Simulation summary

DFT-LDA gives orthorhombic Mg2Pt3Al [Cmmm, #65] (remark: doubtful: it includes the strain energy of another functional's geometry) a ΔH_f of -0.94 eV per atom.
PET-MAD-S 1.6 (machine-learned potential) predicts that a (110)-oriented tetragonal CaSc4Pd5 surface [P4/mmm, #123] (film thickness 4.7 Å) has a surface energy γ of 1.13 J/m^2.
DFT (PBEsol) gives a (110)-oriented tetragonal Ti2Ag5 surface [I4/mmm, #139] (film thickness 6.1 Å) a density of states within about 0.2 eV of the Fermi energy of 0.936 states/eV per atom.
mBEEF predicts that monoclinic CdHgSe2 [Cm, #8] has a calculated lowest direct bandgap of 0.219 eV.
DFT (PBEsol) gives BaSrSnS4 [P21/m] an average volume per atom of 27.5 A^3/atom.
HSE06 hybrid DFT gives Ga replacing Zr in Ruddlesden-Popper Ba2ZrO4 [I4/mmm, #139] (1 out of 5) (remark: doubtful: a hybrid seldom loses a moment, so this one has probably kept a false state from its start) a calculated widest band gap in the vicinity of the Fermi level of 4.918 eV, a calculated ε(lowest unoccupied) − ε(highest occupied) of 0.000 eV, a total magnetic moment per cell of 0.000 μB and a largest local magnetic moment (spin contribution) of 0.000 μB.
r2SCAN meta-GGA gives Ge replacing Al (site 1 of 3) in tetragonal TaRh4Al5 [P4/mmm, #123] (1 out of 20) a density of states within about 0.4 eV of the Fermi energy of 0.345 states/eV per atom.
r2SCAN meta-GGA predicts that a (11-20) film of KZnP (about 8 Å thick) has an E_vac − E_CBM of 2.15 eV.
DFT (PBEsol) gives tetragonal Cs2PbF2Cl2 [I4/mmm, #139] (remark: without LO-TO splitting) an ω_max(Γ) of 185 cm⁻¹.
r²SCAN+rVV10 predicts that a (100)-oriented tetragonal Zn5S2Te3 surface [I-4m2, #119] (film thickness 8.2 Å) has a surface energy γ of 0.46 J/m^2.
PET-OMAD-S (machine-learned potential) predicts that the (110) surface of HfTiSi4 [F222] (4.2 Å film) has a surface energy γ of 2.11 J/m^2.
PET-MAD-S 1.6 (machine-learned potential) gives F replacing N in c-Zr3N4 [I-43d, #220] (1 out of 16) a ΔE_sub of -2.11 eV.
TM gives AlB2-type HfB2 [P6/mmm] a density of states within about 0.4 eV of the Fermi energy of 0.098 states/eV per atom.
DFT (PBEsol) gives a (001)-oriented tetragonal Nb4CrN5 surface [I4/m, #87] (film thickness 6.5 Å) a surface energy γ of 1.50 J/m^2.
DFT (PBEsol) gives Pt replacing Ga in TlSe-type InGaTe2 (1 out of 8) a calculated ε(lowest unoccupied) − ε(highest occupied) of 0.000 eV.
DFT-LDA predicts that a (10-10)-oriented rhombohedral Bi2AsSe surface [R-3m, #166] (film thickness 10.6 Å) (remark: doubtful: it includes the strain energy of another functional's geometry) has a surface energy γ of 0.43 J/m^2.